First-principles data

Crystal & Symmetry & Case & Method & Remark & Result \\
\hline
Mo0.75Rh0.25O2 & P4_2/mnm & disordered solid solution & r²SCAN+U & - & average sphere-integrated spin moment magnitude per Mo atom 1.06 μB; average sphere-integrated spin moment magnitude per Rh atom 0.07 μB; average sphere-integrated spin moment magnitude per O atom 0.06 μB \\
TbIr4B4 & P42/n & (100) surface, ending in Ir over IrB & r2SCAN & - & vacuum work function 5.42 eV \\
C28H26Mn2N4O10 & P-1 & (110) surface, ending in H over MnCH & r²SCAN+rVV10 & - & calculated E_g,surf 1.14 eV \\
intermetallic Sr2InGa7 & P-4m2 & (112) facet, terminated by 2 Ga, with Sr2InGa3 beneath & r2SCAN & - & Δz of surface Ga (positive away from the slab center) -0.12 Å \\
KBiO2 (potassium bismuth oxide) & C2/c & (010) facet, K-terminated, with Bi beneath, from the bulk band edges & HSE06 & - & ionisation energy 4.33 eV \\
Ti0.975Ce0.025O2 & Pbca & disordered solid solution & r2SCAN & - & ΔE_f -3.32 eV atom⁻¹ \\
Mg0.886Zn0.114Te & P6_3mc & disordered solid solution & r²SCAN+rVV10 & - & mean separation between nearest-neighbor magnesium and tellurium atoms 2.79 Å; mean separation between nearest-neighbor zinc and tellurium atoms 2.66 Å \\
Mg(NO3)2 & Pa-3 & (100) facet, terminated by a half-occupied layer of Mg, with O beneath, from the bulk band edges & HSE06 & - & ionisation energy 9.41 eV \\
K3P6N11 & P4132 & Na on K's site, site 8c at 0.75 0.75 0.75, in equilibrium with the phases into which the crystal would decompose & r²SCAN with HSE06 band edges & - & formation energy (E_F = E_g/2) 0.19 eV \\
rock-salt LaP & Fm-3m & interstitial H & HSE06 & - & (+/0) donor level above the valence band 0.13 eV; (+/0) donor level below the conduction band 0.00 eV \\
La6Ir2O (lanthanum iridium oxide) & P2_1/c & (001) facet, terminated by a half-occupied layer of O, with 2 La beneath & r2SCAN & - & scalar surface stress ½ Tr f (positive if tensile) 0.2 N/m \\
MgZnTe2 (magnesium zinc telluride) & P-4m2 & Tb_Zn & r²SCAN+rVV10 with HSE06 band edges & further charges may be stable & zero-phonon line (ZPL) for hole capture at q = 0 2.32 eV; reorganisation energy λ for hole capture by a centre of charge 0 0.13 eV; PL peak position for radiative hole capture by the 0 charge state 2.19 eV; PL FWHM (300 K, hole capture, initial charge 0) 0.19 eV \\
CaAl2O(BO3)2 & R-3c & Eu_Ca & r²SCAN with HSE06 band edges & - & number of unpaired electrons in the +1 charge state 6; number of unpaired electrons in the 0 charge state 7 \\
C6H6NNaO3S & P2_1/c & F_O, on the 4e position, fractional coordinates 0.09, 0.24, 0.46 & r²SCAN+rVV10 with HSE06 band edges & - & number of unpaired electrons in the +1 charge state 0.00; number of unpaired electrons in the 0 charge state 1; number of unpaired electrons in the -1 charge state 0.00 \\
Ag2B2Se3S & C2 & (210) facet, Se-terminated, with AgB2Se beneath, from the bulk band edges & r2SCAN & - & electron affinity 3.58 eV \\
BeSiP2 & I-42d & Si_Be, Δμ at the growth limit of lowest defect ΔH_f & r²SCAN with HSE06 band edges & further charges may be stable & charge-state +2 formation energy (E_F at the VB maximum) -1.44 eV; charge-state +1 formation energy (E_F at the VB maximum) 0.10 eV \\